Ru(0001) surface with a 1/4 ML p(2×2) oxygen adlayer in hcp hollow sites, surface Ru atom (bonded to O and 9 Ru, and to N of the adsorbate; 0.9 Å below the adsorbate-free surface's top heavy atom; one of 2 alike) beside intact adsorbed Hf(NEtMe)4, adsorbed at a surface density of 0.57 × 10¹⁴ per cm² | RPBE ΔSCF on r2SCAN+rVV10 geometries (remark: its lab check passed, but had no case like this) | Ru 3d5/2 core-level binding energy (CLBE, Fermi-level reference, aligned to one measured peak): 280.12 eV | Ru 3d5/2 binding energy shift relative to the substrate peak: 0.12 eV